First-principles data

At the r²SCAN level, a Ga atom (bonded to 4 O; 3.53 Å from the defect) at an O vacancy with one H 2.2 Å away (charge -1; as H on metal; the missing O was bonded to 3 Ga; the metals nearest to the vacant site are Ga at 1.6 Å, Ga at 1.6 Å, Ga at 2.5 Å, Ga at 3.2 Å and Ga at 3.3 Å) in amorphous In-Ga-Zn oxide (In:Ga:Zn = 1:3:2) (remark: not checked against measurements; a learned potential made the glass; metals trap two of the electrons, and in HSE06 such forms are almost never as stable as charge +1; without the cell's charged background, about 0.2 eV higher per unit of positive charge; with the core hole its sign may differ) shows a Ga 1s XPS binding energy shift (initial-state approximation) referenced to the mean of all Ga sites in the defect-free film of -0.12 eV and an initial-state Ga 1s core-level binding energy shift relative to the same atom in the defect-free structure of -0.17 eV.
According to r²SCAN on HSE06 geometries, Zn on Al's site next to a vacancy of N in wurtzite AlN [P63mc] (charge +1, spin 1/2, about Cs symmetry, nucleus: Al with 3 N at 1.84 to 1.85 Å, with the most spin, mean of 2 alike) (remark: the isotropic part lacks core polarization) has an isotropic component of the aluminum-27 hyperfine interaction of 84.8 MHz and an axial part b of the aluminum-27 hyperfine interaction (A∥ = A_iso + 2b) of 13.8 MHz.
According to HSE06 ΔSCF on r²SCAN+rVV10 geometries, a C atom (bonded to 3 F and C; one of 2 alike) of intact adsorbed hexafluoroacetylacetone (enol) on hydroxylated monoclinic HfO2(-111), with 2.3 terminal OH and 2.3 bridging OH per nm² (coverage 0.76 per nm²) (remark: not checked against measurements; at best metastable, as a reacted form is lower; a bond of the surface opens) has a C 1s core-level shift relative to C bonded to 3 F and C in gas-phase Hhfac, averaged over 2 such atoms of -1.42 eV.
At the RPBE on rescaled r²SCAN geometries level, a freestanding [111]-oriented nanowire, 0.56 nm in diameter, of OsSi [Pm-3m, #221] (10 atoms per unit cell, composition Os₅Si₅, T = 300 K, transport along the wire axis) (remark: not checked against measurements; partly reconstructed from the ideal cut; its moments gain little, and may vanish with more k-points) shows a ballistic conductance for a Fermi level shift of -0.2 eV of 3.10 G₀, a ballistic conductance for a Fermi level shift of -0.1 eV of 2.38 G₀, a ballistic conductance for a Fermi level shift of +0.1 eV of 2.20 G₀ and a ballistic conductance for a Fermi level shift of +0.2 eV of 2.94 G₀.
At the r²SCAN level, a Ge–H defect pair (Ge_La–Hᵢ) in hexagonal La₂O₃ (charge +2, C1 symmetry, further mode above the host's phonon bands: the 4th highest of 4, largest on an O with 1 Ge, 3 La and 3 O as neighbours) shows a harmonic wavenumber of 648 cm⁻¹.
According to r²SCAN, an O atom (bonded to 1 In, 1 Ga and 2 Zn; 2.83 Å from the defect) at an O vacancy holding two H (charge 0; as two H on metals; the missing O was bonded to 1 In, 1 Ga and 1 Zn; nearest metals Zn at 1.8 Å, Ga at 2.1 Å, In at 2.6 Å, Ga at 3.1 Å and Ga at 3.2 Å) in amorphous In-Ga-Zn oxide (In:Ga:Zn = 1:2:1) (remark: such values missed their lab check; a learned potential made the glass) has a ¹⁷O C_Q of 2.86 MHz and a quadrupolar asymmetry parameter ηQ of 0.48.
At the r²SCAN level, an In atom (bonded to 6 O; to 5 O without the defect; 2.67 Å from the defect) at two interstitial H from a split H2 (charge 0; as one H on metal and a hydroxyl; the metals nearest to either H are In at 1.8 Å, Ga at 2.3 Å, In at 2.7 Å, In at 2.7 Å and In at 2.8 Å) in a-In-Ga-O (cation ratio In:Ga = 1:1) (remark: not checked against measurements; a learned potential made the glass; with the core hole its sign may differ) shows an In 1s XPS binding energy shift (initial-state approximation) referenced to the mean of all In sites in the defect-free film of 0.40 eV and an initial-state In 1s core-level binding energy shift relative to the same atom in the defect-free structure of 0.34 eV.
At the PBEsol on HSE06 geometries level, a Mg–Ti defect pair (MgZr–TiZr) in baddeleyite (ZrO₂) (charge -1, spin 1/2, about C1 symmetry, nucleus: O with 3 Zr at 2.06 to 2.22 Å, 2.62 Å from the atom with the most spin) (remark: this charge is never the stable one) shows a Fermi contact hyperfine coupling a_iso of ¹⁷O of -10.7 MHz, an A_dip(¹⁷O) (A∥ = A_iso + 2A_dip) of -16.3 MHz and a N↑ − N↓ in the atom's Voronoi cell of 0.105 electrons.
At the harmonic transition-state theory on RPBE//rev-vdW-DF2 level, the elementary step AlI₃* → AlI₂* + I* on the Al termination of Al₃Ti(110) at 8.6 nm⁻² Br precoverage (surface cell area 1.4 nm²) (remark: the layer has a lower arrangement that the search missed; the surface itself rearranges; counts from the reactant's rearranged layer; the top may be too high, as its layer is in a higher form than the reactant's; may include a further rebuilding of the surface; may be too fast, as any rise to the separated fragments isn't counted) shows a log10 of the reactive uptake coefficient at 300 °C, excluding site blocking by the layer of -23.1.
According to r²SCAN+rVV10, rutile TiO₂ codoped with 1 In_Ti and 1 Sb_Ti per 16 f.u. (lowest-energy config. found, stress σ = 0, s.g. P1) (remark: not checked against measurements; the rutile cell can't hold a distortion that may lower it) has an effective coordination number of Sb of 6, a maximum Sb displacement from the ideal position of 0.06 Å, an average In–ligand bond length of 2.106 Å, a min. In bond length of 2.098 Å, an effective coordination number of In of 6 and a maximum In displacement from the ideal position of 0.03 Å.
At the r²SCAN level, an In atom (bonded to 6 O; 3.81 Å from the defect) at interstitial H (charge -1; as H on metal; nearest metals Zn at 1.7 Å, In at 1.9 Å, Zn at 2.8 Å, Zn at 3.0 Å and Zn at 3.4 Å) in a-In-Zn-O (cation ratio In:Zn = 2:1) (remark: not checked against measurements; a learned potential made the glass; usually not the lowest form at this charge; includes a lasting rearrangement of the glass; without the cell's charged background, about 0.2 eV higher per unit of positive charge; with the core hole its sign may differ) shows an In 1s XPS binding energy shift (initial-state approximation) referenced to the mean of all In sites in the defect-free film of 0.07 eV and an initial-state In 1s core-level binding energy shift relative to the same atom in the defect-free structure of -0.10 eV.
According to r²SCAN+rVV10, a gain peak (mostly the C-H stretch of CH3 bonded to N; the highest in wavenumber of 3 such) in the infrared difference spectrum (after less before, reacting groups only, field normal to the surface, 20 cm-1 line width) of the step Hf(NMe2)4 → Hf(NMe2)3* + NMe2* on Ru(0001) covered by a quarter monolayer of hcp-hollow O in a (2×2) structure (cell area 1.0 nm²) (remark: such values missed their lab check in r2SCAN+rVV10; the product may have lower forms) has a harmonic wavenumber of 2946 cm⁻¹.
At the PBEsol level, the band of the antisymmetric Mo-F stretch of F bonded to Mo (mixed with the Mo-O stretch of OH bonded to Mo; the higher in wavenumber of 2 such; one mode per cell) at the reacting site after the step O-MoF5* + H2O → O-MoF4(OH)* + HF (earlier: MoF6 binds at O-H and loses F as HF) on OH-terminated α-Al₂O₃(0001) with 15.3 bridging OH nm⁻² (cell area 1.4 nm²) (remark: not checked against measurements; the product may have lower forms; less sure, as it couples to atoms that were held) shows an out-of-plane IR intensity per cell of 1.6 km/mol.
At the LAK on r²SCAN geometries level, a Ga atom (bonded to 5 O at 1.87 to 1.98 Å) (the lower in coupling of 2 such) in amorphous Ga2O3 (defect-free, quenched sample 6) (remark: such values missed their lab check; a learned potential made the glass) shows a gallium-71 quadrupolar coupling C_Q of -15.0 MHz.
According to optB88-vdW//rev-vdW-DF2, the reaction CoH(PF3)2* → Co(PF3)2* + H* on Co/Si-terminated CoSi2(110) (remark: this method puts whole depositions too far uphill) has a ΔrE for separately adsorbed species of 0.05 eV.
At the r²SCAN+rVV10 level, the reaction Zr(hfac)2* + F* + Hhfac(g) → Zr(hfac)3* + HF(g) at a top Zr atom (originally bonded to 6 F) on amorphous-state ZrF₄ (1.39 nm² surface cell) (remark: not checked against measurements; a state may be metastable; crowded by its periodic images; one site of one small amorphous model) shows a reaction energy of the ligand's uptake of 0.48 eV.
At the rev-vdW-DF2 level, CH₃CNCH₂ on the θ-CuAl₂(101) surface terminated by Al and Cu shows a shortest C–Al bond length between adsorbate and surface of 2.06 Å, a shortest N–Al bond length between adsorbate and surface of 1.99 Å, a shortest N–Cu bond length between adsorbate and surface of 2.17 Å, a shortest C–Cu bond length between adsorbate and surface of 2.16 Å, an internal C-H bond length of the adsorbate of 1.10 Å and a longest C-N bond length in the adsorbate of 1.46 Å.
At the binary-encounter-Bethe (BEB) theory on G0W0 levels//ωB97X-D3(BJ) level, gaseous BBr3(NHMe2) (name: tribromo(dimethylamine)boron) (remark: this method missed its lab check) shows a maximum total electron-impact ionization cross section of 23.8 Å².
According to HSE06-D3(BJ)//r²SCAN+rVV10 with a ωB97M-V cluster correction, the etch step (*Ge)2SiCl2 + Cl(g) → (*Ge)SiCl3 + *Ge• (Cl• breaking the Si-Ge back bond, from the Si side; once the site has reacted with 1 Cl2) on Si₀.₅Ge₀.₅(100)(2×1) with one Cl per dimer atom (bonded neighbors of one Si in the initial state: Cl (2.03 Å), Cl (2.09 Å), Ge (2.37 Å), Ge (2.43 Å), lateral cell area 1.22 nm²) (remark: r2SCAN+rVV10 missed its lab check on barriers; a higher saddle may lie on the way; includes the strain of a crowded layer; one random arrangement of the alloy; semilocal DFT tends to lower or remove radicals' barriers; the path was followed in a higher electronic state; the saddle covers only a later part of the step; the saddle may be that of another motion; without the halogen atom's spin-orbit coupling) has a transition-state energy relative to the separated reactants of -0.14 eV.
At the DD-PBE0 on HSE06 geometries level, an O–Sn defect pair (OC–SnC) in C [Fd-3m, #227] (charge -1, spin 1/2, about C1 symmetry, nucleus: C with 4 C at 1.48 to 1.56 Å, 1.48 Å from the atom with the most spin) shows an A_iso(¹³C) of -22.2 MHz, a b(¹³C) (where A∥ = a + 2b) of 1.78 MHz and a N↑ − N↓ in the atom's Voronoi cell of 0.005 electrons.
At the rev-vdW-DF2 level, N2O adsorbed on Mo(110) precovered with 2.3 (EtCp) per nm² (1.75 nm² cell) (remark: this method missed its lab check on clean surfaces; an adsorbed state may be short-lived; it may split as it lands) shows an adsorption energy E_ads (negative = bound) of -3.17 eV.
At the ωB97X-D3(BJ) level, gaseous Ti(CH3O)2Cl2 shows a magnitude of the dipole moment of 4.60 D.
At the r²SCAN+rVV10//rev-vdW-DF2 level, solid Fe(C8H7F3NOS)2 (C8H7F3NOS has SMILES Cc1nc(C=C([O-])C(F)(F)F)sc1C) (4 formula units per primitive cell of the C2/c molecular crystal) (remark: the same calculation in rev-vdW-DF2 missed its lab check on differences between like compounds; melting and decomposition are ignored) shows a log10 vapour pressure (Pa) at 25 °C of -10.7, a log10 vapour pressure (Pa) at 150 °C of -1.9, a log10 vapour pressure (Pa) at 200 °C of 0.4, a log10 vapour pressure (Pa) at 250 °C of 2.1 and an equilibrium sublimation temperature at p = 1 Torr of 523 K.
At the LDA on r²SCAN+rVV10 geometries level, a shorted capacitor of polar (Pca21) HfO2 (001) between Mo(110) electrodes (8 cation planes thick, bcc Mo strained to fit the film, abrupt single-domain model, polarization counted from cubic fluorite, with 1 O added for each outermost cation at its top interface, polarized away from the top interface) (remark: not checked against measurements; an energy is sensitive to the k-mesh; includes any change in the interface's reconstruction) shows a relative formation energy ΔEf (stoichiometric interface as zero, O₂ reservoir at 0 K, uncorrected) of -4.25 eV per O added.
According to r²SCAN, a Mg–F defect pair (Mg_Zn–Fᵢ) in InGaZnO₄ [P2/m, #10] (ordered cations, spin moment of 2 μB in the +1 charge state and 1 μB in the 0 charge state, with the 0 state in a metastable geometry) (remark: the same atoms are lower as another defect; the spin is unsure; one charge would lose its carrier to a band; such values missed their lab check) has a relaxation energy in charge state 0, from the equilibrium geometry of charge state +1 of 0.39 eV.
At the r²SCAN+rVV10 level, a bilayer of H-WSTe (S-W-Te from the bottom) midway between AbA BaB and AbA CbC stacking (stacking listed bottom to top, anions in uppercase) (remark: not checked against measurements; rough, as the gap is nearly or fully closed) shows a ΔE relative to AbA BaB stacking of 25.80 meV per unit cell, an interlayer spacing d (between the facing atomic planes) of 3.475 Å and an electrostatic potential of the top vacuum region relative to the bottom one of 2717.6 mV.
According to PBE0-D3(BJ)//ωB97X-D3(BJ), the gas-phase abstraction W((CH3)3CN)2(N(CH3)2)2 + CH3 → W((CH3)3CN)2(CH3NCH2)(N(CH3)2) + CH4 (remark: the same calculation in ωB97M-V missed its lab check on transition metals' reaction enthalpies) has an enthalpy of reaction at 298 K of -65.6 kJ/mol.
According to ωB97M-V/SMD//B3LYP-D4, the third transition state in the aqueous cleavage of the Si-O bond of SiF3-OSn(OH)3 (a cluster model of a silicate of Sn) by OH⁻ (3 further explicit waters, etchant at 1 mol/L, associative path; at this point: Si-O forms) has a Si-O WBO (bond to leaving group) of 0.54, an IAO charge on the central Si atom of 2.01 e, a partial charge on the leaving oxygen from intrinsic atomic orbital analysis of -0.85 e and a forming-bond Si–O Wiberg index of 0.04.
According to r²SCAN+rVV10, a neutral P atom on As's site in clean (001) surface of InAs in the β2(2×4) structure (2.96 nm² surface cell) has an average P-host bond distance d_avg (surface atomic layer) of 2.49 Å, a mean length of the P atom's bonds to the host (in the third atomic layer (a fourfold site)) of 2.55 Å, a mean length of the P atom's bonds to the host (in the third atomic layer (a threefold site next to one anion)) of 2.50 Å, a mean host–P bond length, layer 5 of 2.55 Å and a mean length of the P atom's bonds to the host (in the seventh atomic layer) of 2.57 Å.
According to RPBE on r²SCAN geometries, Mn diffusing by the vacancy mechanism in ZrSi₂ [Cmcm, #63] (replacing Zr, paired with a vacancy on the Zr sublattice, axis lengths c < a < b) (remark: not checked against measurements; activation energies built on it missed their lab check) has an Em along [100] of 3.63 eV, an upper bound on the migration barrier within the (010) plane of 3.78 eV, an upper limit on the migration energy for diffusion in all three dimensions of 4.98 eV and an E_saddle,max (solute hops) − E_min (solute–vacancy pair) of 2.14 eV.
According to r²SCAN, Mo substituting for Rh at the coincidence interface of RhAl(110) with O-terminated α-quartz SiO2(0001) (one solute atom per 1.25 nm², matched at 10:6 surface cells, rotated by 0°, SiO2 strained by 0.9% and -1.1%) (remark: not checked against measurements; an idealized interface, with no sites tried inside the SiO2; the partner has distorted) has a ΔE_seg for the lowest-energy segregation site, bulk RhAl substitutional reference (negative = attractive) of -1.93 eV.
According to optB86b-vdW on r²SCAN geometries, Ag migration by the vacancy mechanism in NbN [P-6m2] (on N's site, paired with a vacancy of N) (remark: not checked against measurements; the host rearranges differently round the pair and the lone vacancy) has a vacancy–solute binding energy, positive for attraction of 0.81 eV.